compound, symmetry, theory, remark, result
CrPd₁₄Sn, P4/mmm, r2SCAN, -, ΔEf -0.16 eV atom⁻¹
Na3U2PuS6, C2/m, r2SCAN, -, average volume per atom 23.9 Å3/atom
Ti₅TaO₁₂, C2/m, HSE06, -, average electron effective mass 1.10 m0
Mg7Al, P-6m2, r2SCAN, -, Bader partial charge averaged over Al sites -3.38 e
LiMg₄Ru₂H₁₃, P6₃/mmc, r2SCAN, -, magnitude of the Ru quadrupole coupling constant 1.69 MHz; highest zero-field quadrupole resonance frequency of the Ru nuclei 0.508 MHz
La₆RhGe₂S₁₄, P1, r2SCAN, -, Pugh's ductility index (B/G) 1.93; vl 4.76 km/s; shear-wave speed cs 2.63 km/s; average sound velocity 2.93 km/s; Debye characteristic temperature 305 K; minimum lattice thermal conductivity κ_min 0.68 W/(m K)
FeCo₂InC, P4/mmm, r2SCAN, -, intraband plasma frequency 3.56 eV; r.m.s. Fermi speed 3.02 ×10⁵ m/s; product of resistivity and mean free path 14.2 ×10⁻¹⁶ Ω m²; smallest intraband plasma frequency 3.55 eV; max. plasma freq. 3.57 eV; ρλ product along the best axis 13.2 ×10⁻¹⁶ Ω m²
Ba₃InBi₃, P6₃/m, r2SCAN+rVV10, -, average volume per atom 46.7 Å3/atom
CsTiI₃, C2/c, r2SCAN+U+rVV10, -, maximum local spin magnetic moment μ_spin within a sphere 1.66 μB; energy of the lowest competing magnetic order relative to the lowest altermagnetic order -1.1 meV per magnetic atom
ScRuAl₄, Pmma, r2SCAN, -, Sc-site Vzz -3.26 ×10²¹ V/m²; EFG asymmetry (Sc) 0.92; magnitude of the Sc quadrupole coupling constant 17.3 MHz; highest zero-field quadrupole resonance frequency of the Sc nuclei 3.38 MHz; Ru-site Vzz -2.18 ×10²¹ V/m²; EFG asymmetry (Ru) 0.63
C₁₀H₁₄CoN₈O₂, P-1, r2SCAN+rVV10, -, Pugh's ductility index (B/G) 2.33; vl 4.05 km/s; shear-wave speed cs 2.12 km/s; average sound velocity 2.37 km/s; Debye characteristic temperature 332 K; minimum lattice thermal conductivity κ_min 1.0 W/(m K)
Ag2AuIn, I-4m2, r2SCAN, "metallic, and in good metals electrons carry most of the heat", κel at 300 K from the Wiedemann–Franz relation 120 W/(m K); Pugh's ductility index (B/G) 4.79; vl 3.33 km/s; shear-wave speed cs 1.35 km/s; average sound velocity 1.52 km/s; Debye characteristic temperature 172 K; minimum lattice thermal conductivity κ_min 0.48 W/(m K)
C₈H₄O₄Sn, C2, r2SCAN+rVV10, -, average Bader volume of Sn 22.2 Å3; average Bader volume of H 6.7 Å3; average Bader volume of C 9.0 Å3; average Bader volume of O 15.5 Å3
CrAsSe, P213, r2SCAN, -, Js 0.61 T
PuReB4, Pbam, r2SCAN, -, partial DOS of Pu 6d states at EF per eV and Pu atom 0.093; partial DOS of Pu 5f states at EF per eV and Pu atom 0.90; partial DOS of Re 5d states at EF per eV and Re atom 0.38; partial DOS of B 2p states at EF per eV and B atom 0.039
RbLuAs₂S₇, C2, r2SCAN+rVV10, -, average volume per atom 27.1 Å3/atom